a-In₂O₃, In atom (bonded to 5 O; 3.80 Å from the defect) at interstitial H (charge -1; as H on metal; nearest metals In at 2.1 Å, In at 2.2 Å, In at 2.4 Å, In at 2.5 Å and In at 3.2 Å) by DFT-r2SCAN (remark: such values missed their lab check, which had only other elements; a learned potential made the glass; usually not the lowest form at this charge; includes a lasting rearrangement of the glass) → C_Q (e²qQ/h) of ¹¹⁵In -132 MHz, quadrupole asymmetry parameter η 0.40